DFT results

## Rh₄HfCa₂As₃ (P4̄m2)
r2SCAN meta-GGA results
lightness (L*): 73
a* coordinate in CIELAB color space: 1
b*: 1
chroma (C*ab): 1

## Al₅Fe₂Ti (I4/mmm)
r2SCAN meta-GGA results
Ti 3d partial density of states at the Fermi level per eV per Ti atom: 0.94
Fe 3d partial density of states at the Fermi level per eV per Fe atom: 0.89
Al 3p partial density of states at the Fermi level per eV per Al atom: 0.13

## Al₄Pt₃Ca₂Si (P4̄m2)
r2SCAN meta-GGA results
atomic volume: 18.6 Å^3/atom

## LaCo3Cu2 (P6/mmm)
r2SCAN meta-GGA results
magnetic moment per atom: 0.00 μ_B/atom

## CdP₄O₁₁ (P1̄)
r2SCAN meta-GGA results
density-of-states mass of conduction electrons: 0.55 m_e
effective density of states in the conduction band at room temperature: 1e+19 cm^-3
energy offset of the second conduction band from the first: 1.20 eV
hole effective mass mp*: 4.4 m_e
density of states effective mass of holes: 6.5 m_e
effective density of states for holes at room temperature: 4.1e+20 cm^-3

## SnIrRhZr (I4̄m2)
r2SCAN meta-GGA results
unscreened Drude ħω_p: 2.20 eV
lowest bare plasma energy over all polarisations: 1.51 eV
lowest plasmon frequency: 16.40 eV
absorptance averaged over the solar spectrum in the opaque limit: 47 %
T_lum (film thickness 10 nm): 19 %
width of the hyperbolic region: 0.00 eV

## Y2Se3 (Fddd)
r2SCAN+rVV10 results
number of electrons in occupied 4d states per Y atom: 1.8
number of electrons in occupied 4p states per Se atom: 4.7
occupied Se 4p band center relative to the valence band maximum: -1.80 eV

## AgCuOS (P21/m)
r2SCAN meta-GGA results
N(EF): 0.54 per eV per atom